Simulation summary

* Si vacancy with added 3 H near the interface of SiO2 on 4H-SiC(11-20), 2.3 Å on the 4H-SiC side of interface 1: r2SCAN meta-GGA (remark: one site in one model; the defect moves or rebonds away from this site; a broken-symmetry spin state; not checked against measurements) EB (positive = exothermic binding) from 3 atomic H, same charge 0 on both sides of the reaction 11.28 eV